With r2SCAN+rVV10, we obtain for Cu on Ga's site in GaAlSb2 (space group P-4m2) (an ordered alloy) a closest copper–antimony distance, charge state -1 of 2.52 Å and an off-centre displacement of the Cu atom at charge -1 of 0.01 Å.